Relaxed structures from a DFT study of a free-standing (100) film of 6 cation layers cut from monoclinic (P21/c) Hf0.5Zr0.5O2; Hf and Zr in alternate planes, with 1 × (O replaced by 2 F) on each face per 27 Å² cell

They can include metastable forms, forms that only their symmetry keeps from distorting, and reference structures, such as a clean host or a free molecule. Many lattices were held, and may come from another functional. Learned potentials proposed many of the starting structures, and made any amorphous part.

A film (4 F, 6 Hf, 22 O and 6 Zr atoms), relaxed in r2SCAN+rVV10:
38
Lattice="5.2088 0 0 0 5.2685 0 0 0 29.7" pbc="T T F"
F 3.457 0.743 7.017
F 0.795 1.387 7.605
O 1.414 4.005 7.652
Zr 2.362 0.24 8.489
Hf 0.259 2.964 8.823
O 3.892 4.205 9.434
O 3.896 1.601 9.574
O 1.378 1.65 10.009
O 1.219 4.236 10.194
Zr 4.975 0.347 10.934
Hf 2.831 2.949 10.929
O 3.429 4.733 11.925
O 4.4 2.136 11.98
O 0.823 0.281 12.713
O 1.805 2.877 12.702
Hf 0.241 2.061 13.737
Zr 2.401 4.697 13.716
O 3.886 0.728 14.586
O 3.977 3.35 14.582
O 1.373 0.842 15.12
O 1.282 3.463 15.116
Hf 2.845 2.131 15.965
Zr 5.005 4.763 15.986
O 4.41 1.315 16.999
O 3.428 3.911 16.99
O 1.795 2.058 17.722
O 0.824 4.729 17.777
Hf 0.227 1.246 18.772
Zr 2.372 3.847 18.769
O 3.826 5.225 19.511
O 3.983 2.544 19.691
O 1.292 2.594 20.131
O 1.29 5.26 20.263
Hf 2.865 1.232 20.877
Zr 4.967 3.961 21.214
O 4.015 0.19 22.053
F 3.412 2.804 22.099
F 0.872 3.492 22.683
